Calculated properties

Task: estimate the DFT-PBEsol result for Sn2LaKO6 [P4/mmm].
Answer: E_form -2.2 eV atom⁻¹